DFT results

## cubic BN (boron nitride) (F-43m), Mg interstitial at the perfect screw dislocation, Burgers vector 1/2⟨110⟩, line along ⟨110⟩, lowest core structure found, one defect per 10.2 Å of line
DFT-r2SCAN results
shortest interatomic distance from Mg in the bulk crystal (charge state +2): 1.82 Å
Lowdin charge of Mg, bulk defect in charge state +2: 1.81 e

## cubic InP (indium(III) phosphide) (F-43m), substitutional Mg on the In site at the P-core 90° Shockley partial, Burgers vector 1/6⟨112⟩, line along ⟨110⟩, glide plane (111), core structure: glide set, with the double-period reconstruction, one defect per 16.7 Å of line
DFT-r2SCAN results
shortest interatomic distance from Mg in the bulk crystal (charge state -1): 2.53 Å
Lowdin charge of Mg, bulk defect in charge state -1: 1.43 e